monoclinic K2SnCl6, +2.4% biaxial strain in the (010) plane; r²SCAN (remark: doubtful); directionally averaged hole effective mass (harmonic mean): 3.372 m_e
GeHf2O6 (C222), at 2 GPa; PBE (remark: doubtful); directionally averaged hole effective mass (harmonic mean): 2.927 m_e